Relaxed structures from a DFT study of InMe3 adsorbed on α-cristobalite SiO2(101) with 4.9 OCH3 per nm²

They can include metastable forms and reference structures, such as a clean host or a free molecule. Learned potentials proposed many of the starting structures, and made any amorphous part.

A slab (C11H41InO64Si32), relaxed in r2SCAN+rVV10 with the first 40 atoms held:
149
Lattice="12.8567 0 0 -2.0524 12.6918 0 0 0 31" pbc="T T F"
H 7.08 2.814 5
H 3.353 5.987 5
H -0.375 9.16 5
H 8.755 12.333 5
H 1.73 0.184 5.474
H 10.859 3.357 5.474
H 7.132 6.53 5.474
H 3.405 9.703 5.474
O 5.86 1.102 6.332
O 2.133 4.275 6.332
O 11.262 7.448 6.332
O 7.535 10.621 6.332
Si 6.589 2.542 6.355
Si 2.862 5.715 6.355
Si -0.866 8.888 6.355
Si 8.264 12.061 6.355
Si 2.254 0.294 6.843
O 9.267 0.518 6.773
Si 11.383 3.467 6.843
O 5.539 3.691 6.773
Si 7.656 6.64 6.843
O 1.812 6.864 6.773
Si 3.929 9.813 6.843
O 10.941 10.037 6.773
O 0 2.816 6.898
O 9.129 5.989 6.898
O 5.402 9.162 6.898
O 1.675 12.335 6.898
Si 5.232 0.017 7.345
O 2.383 1.84 7.29
Si 1.505 3.19 7.345
O 11.512 5.013 7.29
Si 10.634 6.363 7.345
O 7.785 8.186 7.29
Si 6.907 9.536 7.345
O 4.058 11.358 7.29
O 7.806 2.577 7.414
O 4.078 5.75 7.414
O 0.351 8.923 7.414
O 9.48 12.096 7.414
Si 9.108 1.72 7.849
Si 5.378 4.893 7.843
Si 10.777 11.237 7.835
O 10.406 2.678 7.864
O 6.68 5.849 7.866
Si 1.647 8.062 7.852
O 2.953 9.017 7.865
O -0.774 12.189 7.866
O 5.259 0.653 8.827
O 1.571 3.82 8.825
O 10.632 6.994 8.834
O 6.928 10.187 8.825
O 5.202 4.292 9.332
O 1.431 7.483 9.342
O 10.556 10.615 9.305
O 8.941 1.144 9.351
Si 4.688 0.423 10.316
O 0.14 2.208 10.294
Si 0.945 3.614 10.298
Si 10.113 6.769 10.344
O 5.625 8.521 10.336
Si 6.375 9.953 10.322
O 9.331 5.348 10.401
O 1.9 11.677 10.355
O -0.047 4.838 10.596
O 3.658 1.604 10.689
O 5.347 11.124 10.738
Si 9.53 1.317 10.85
Si 5.749 4.496 10.835
Si 2.006 7.631 10.847
O 9.068 7.937 10.754
Si -1.661 10.834 10.769
O 3.495 6.996 10.918
O -0.207 10.145 10.857
O 10.996 0.666 11.003
O 7.227 3.858 11.02
O -1.487 12.403 11.094
O 5.883 6.058 11.223
Si 12.542 1.048 11.314
O 9.652 2.883 11.255
Si 5.001 7.412 11.322
O 2.164 9.191 11.263
Si 1.29 10.546 11.327
O 5.911 0.495 11.369
O 2.135 3.609 11.394
Si 8.756 4.212 11.379
O 11.329 6.827 11.388
O 7.606 10.011 11.369
Si 3.444 2.766 11.802
O 4.746 3.741 11.846
Si -0.267 5.882 11.834
Si 8.912 9.157 11.796
O 10.202 10.135 11.834
Si 5.143 12.322 11.813
O 8.519 0.565 11.86
O 1.043 6.866 11.886
O -0.079 1.575 12.822
O 5.085 8.04 12.816
O 1.305 11.156 12.829
O 8.877 4.71 12.954
O -0.536 5.138 13.192
O 3.206 2.16 13.276
O 8.716 8.565 13.294
O 4.821 11.789 13.304
H 7.591 6.303 13.374
H 6.867 4.668 13.515
H 1.237 0.159 13.592
C 7.76 5.271 13.68
H 3.359 7.313 13.732
H 4.408 0.535 13.757
H 6.065 10.187 13.756
C 0.395 0.781 13.903
H 10.56 1.974 13.895
C 4.422 7.472 13.936
H 0.052 9.88 13.903
H 5.146 2.129 14.041
C 1.04 10.35 13.971
C 4.213 1.558 14.082
H 1.797 9.569 14.079
C 5.782 11.168 14.146
H 2.933 4.903 14.192
H 4.87 6.513 14.215
H 8.514 10.44 14.201
H 6.673 11.796 14.243
H 12.449 0.148 14.295
C 8.85 9.425 14.424
H 1.439 4.062 14.509
In 10.801 4.605 14.469
H 0.734 1.46 14.686
H 8.013 5.247 14.739
H 10.034 7.141 14.741
H 9.893 9.463 14.747
C 10.457 2.52 14.829
H 4.521 8.166 14.772
H 1.066 10.996 14.849
H 1.13 6.522 14.884
C 2.221 4.657 14.982
H 3.849 1.551 15.111
H 5.332 11.046 15.132
H 9.444 2.4 15.216
H 8.242 9.02 15.234
C 10.433 6.459 15.49
H 11.162 2.121 15.557
C 1.65 5.912 15.626
H 2.741 4.029 15.71
H 11.385 6.849 15.851
H 2.43 6.524 16.088
H 9.736 6.384 16.324
H 0.93 5.666 16.411

A slab (C8H32O64Si32), relaxed in r2SCAN+rVV10 with the first 40 atoms held:
136
Lattice="12.8567 0 0 -2.0524 12.6918 0 0 0 27" pbc="T T F"
H 7.08 2.814 5
H 3.353 5.987 5
H -0.375 9.16 5
H 8.755 12.333 5
H 1.73 0.184 5.474
H 10.859 3.357 5.474
H 7.132 6.53 5.474
H 3.405 9.703 5.474
O 5.86 1.102 6.332
O 2.133 4.275 6.332
O 11.262 7.448 6.332
O 7.535 10.621 6.332
Si 6.589 2.542 6.355
Si 2.862 5.715 6.355
Si -0.866 8.888 6.355
Si 8.264 12.061 6.355
Si 2.254 0.294 6.843
O 9.267 0.518 6.773
Si 11.383 3.467 6.843
O 5.539 3.691 6.773
Si 7.656 6.64 6.843
O 1.812 6.864 6.773
Si 3.929 9.813 6.843
O 10.941 10.037 6.773
O 0 2.816 6.898
O 9.129 5.989 6.898
O 5.402 9.162 6.898
O 1.675 12.335 6.898
Si 5.232 0.017 7.345
O 2.383 1.84 7.29
Si 1.505 3.19 7.345
O 11.512 5.013 7.29
Si 10.634 6.363 7.345
O 7.785 8.186 7.29
Si 6.907 9.536 7.345
O 4.058 11.358 7.29
O 7.806 2.577 7.414
O 4.078 5.75 7.414
O 0.351 8.923 7.414
O 9.48 12.096 7.414
Si 9.104 1.719 7.839
Si 5.376 4.89 7.842
Si 1.65 8.064 7.846
Si 10.776 11.237 7.842
O 10.408 2.673 7.866
O 6.678 5.847 7.865
O 2.952 9.022 7.865
O -0.774 12.19 7.867
O 5.272 0.644 8.837
O 1.541 3.826 8.83
O 10.676 7.004 8.828
O 6.925 10.167 8.836
O 8.901 1.109 9.316
O 5.183 4.266 9.317
O 1.469 7.468 9.336
O 10.554 10.64 9.323
Si 4.745 0.377 10.339
O 0.28 2.109 10.329
Si 1.008 3.551 10.328
O 9.351 5.31 10.294
Si 10.118 6.73 10.316
O 5.626 8.483 10.34
Si 6.393 9.904 10.339
O 1.95 11.633 10.341
O 9.089 7.894 10.739
O 11.013 0.6 10.835
Si 9.552 1.284 10.783
O 3.706 1.533 10.768
Si 5.825 4.429 10.791
O -0.04 4.699 10.754
Si 2.081 7.616 10.826
O -0.19 10.116 10.82
Si -1.662 10.783 10.797
O 5.367 11.068 10.786
O 7.294 3.763 10.864
O 3.556 6.968 10.916
O 9.719 2.843 11.17
O 5.971 5.991 11.172
O -1.513 12.33 11.237
Si 12.513 0.992 11.304
Si 8.803 4.168 11.29
Si 5.081 7.329 11.327
O 2.195 9.171 11.261
Si 1.301 10.518 11.3
O 5.962 0.418 11.4
O 2.236 3.607 11.375
O 11.335 6.756 11.378
O 7.624 9.946 11.382
O 8.574 0.562 11.838
Si 3.524 2.748 11.826
O 4.851 3.68 11.838
Si -0.227 5.903 11.822
O 1.096 6.84 11.842
Si 8.909 9.084 11.825
O 10.242 10.01 11.847
Si 5.231 12.284 11.851
O 12.533 1.603 12.804
O 8.882 4.746 12.801
O 5.2 7.864 12.848
O 1.282 11.138 12.8
H 3.913 10.119 13.148
O 3.24 2.242 13.333
O -0.512 5.376 13.322
O 8.634 8.537 13.318
O 5.14 11.8 13.383
H 0.611 3.67 13.731
H 6.55 6.563 13.748
H 9.774 6.842 13.715
H -0.31 10.165 13.726
H 4.284 0.498 13.755
H 11.155 0.469 13.881
C 12.189 0.824 13.944
H 10.169 3.513 13.865
C 9.162 3.931 13.936
C 0.741 10.417 13.899
C 4.316 10.776 13.921
H 5.187 2.005 14.048
H 8.437 3.117 14.028
C 5.601 7.063 13.955
H 10.804 12.655 14.041
C 4.203 1.529 14.105
C 0.467 4.687 14.101
H 1.425 5.214 14.081
C 9.61 7.851 14.097
H 10.562 8.39 14.098
H 1.302 9.494 14.078
H 4.839 6.314 14.19
H 3.49 11.226 14.475
H 4.923 10.173 14.598
H 12.295 1.456 14.825
H 9.1 4.565 14.821
H 5.73 7.725 14.811
H 0.809 11.052 14.783
H 3.866 1.535 15.142
H 0.103 4.653 15.128
H 9.235 7.796 15.12

A slab (C8H32O64Si32), relaxed in r2SCAN+rVV10 with the first 40 atoms held:
136
Lattice="12.8567 0 0 -2.0524 12.6918 0 0 0 27" pbc="T T F"
H 7.08 2.814 5
H 3.353 5.987 5
H -0.375 9.16 5
H 8.755 12.333 5
H 1.73 0.184 5.474
H 10.859 3.357 5.474
H 7.132 6.53 5.474
H 3.405 9.703 5.474
O 5.86 1.102 6.332
O 2.133 4.275 6.332
O 11.262 7.448 6.332
O 7.535 10.621 6.332
Si 6.589 2.542 6.355
Si 2.862 5.715 6.355
Si -0.866 8.888 6.355
Si 8.264 12.061 6.355
Si 2.254 0.294 6.843
O 9.267 0.518 6.773
Si 11.383 3.467 6.843
O 5.539 3.691 6.773
Si 7.656 6.64 6.843
O 1.812 6.864 6.773
Si 3.929 9.813 6.843
O 10.941 10.037 6.773
O 0 2.816 6.898
O 9.129 5.989 6.898
O 5.402 9.162 6.898
O 1.675 12.335 6.898
Si 5.232 0.017 7.345
O 2.383 1.84 7.29
Si 1.505 3.19 7.345
O 11.512 5.013 7.29
Si 10.634 6.363 7.345
O 7.785 8.186 7.29
Si 6.907 9.536 7.345
O 4.058 11.358 7.29
O 7.806 2.577 7.414
O 4.078 5.75 7.414
O 0.351 8.923 7.414
O 9.48 12.096 7.414
Si 9.104 1.718 7.844
Si 5.377 4.891 7.844
Si 1.65 8.064 7.844
Si 10.779 11.237 7.844
O 10.407 2.675 7.865
O 6.679 5.847 7.865
O 2.952 9.021 7.865
O -0.775 12.193 7.865
O 5.26 0.653 8.831
O 1.532 3.826 8.831
O 10.661 7 8.831
O 6.934 10.172 8.831
O 8.911 1.116 9.328
O 5.182 4.287 9.327
O 1.457 7.462 9.328
O 10.583 10.634 9.327
Si 4.69 0.405 10.319
O 0.189 2.16 10.32
Si 0.963 3.578 10.319
O 9.318 5.333 10.318
Si 10.092 6.751 10.319
O 5.591 8.506 10.32
Si 6.365 9.924 10.319
O 1.863 11.679 10.319
O 3.67 1.586 10.725
O -0.057 4.759 10.725
O 9.072 7.931 10.725
O 5.345 11.105 10.725
Si 9.519 1.292 10.815
Si 5.791 4.463 10.813
Si 2.064 7.638 10.815
Si -1.664 10.809 10.813
O 10.984 0.624 10.92
O 7.256 3.795 10.916
O 3.53 6.971 10.921
O -0.199 10.141 10.916
O 9.666 2.854 11.203
O 5.94 6.025 11.2
O 2.211 9.2 11.204
O -1.515 12.371 11.2
Si 12.502 1.021 11.323
Si 8.772 4.194 11.322
Si 5.047 7.367 11.323
Si 1.317 10.541 11.322
O 5.902 0.443 11.387
O 2.175 3.616 11.387
O 11.303 6.788 11.387
O 7.577 9.962 11.387
O 8.52 0.549 11.844
Si 3.48 2.771 11.814
O 4.793 3.722 11.844
Si -0.248 5.944 11.814
O 1.065 6.895 11.844
Si 8.882 9.117 11.814
O 10.196 10.067 11.844
Si 5.155 12.29 11.814
O -0.245 1.605 12.83
O 8.877 4.783 12.828
O 5.16 7.95 12.831
O 1.422 11.128 12.828
O 3.204 2.222 13.308
O -0.523 5.395 13.308
O 8.606 8.569 13.308
O 4.879 11.741 13.308
H 4.379 0.556 13.723
H 0.653 3.728 13.722
H 9.783 6.903 13.722
H 6.055 10.075 13.722
H 6.414 6.643 13.849
H 1.003 0.297 13.854
H 10.099 3.468 13.874
H 2.652 9.826 13.88
C 0.04 0.798 13.969
C 9.136 3.975 13.971
C 5.451 7.144 13.969
C 1.681 10.319 13.971
H 12.114 0.05 14.127
C 4.195 1.564 14.096
H 5.134 2.125 14.092
H 8.347 3.23 14.114
C 0.469 4.737 14.095
H 1.408 5.298 14.09
H 4.669 6.396 14.131
C 9.597 7.911 14.097
H 10.535 8.473 14.095
H 0.901 9.563 14.104
C 5.871 11.083 14.096
H 6.81 11.644 14.091
H 0.082 1.457 14.837
H 9.165 4.632 14.84
H 5.498 7.803 14.836
H 1.694 10.974 14.843
H 3.819 1.511 15.118
H 0.094 4.684 15.118
H 9.219 7.854 15.118
H 5.496 11.029 15.118
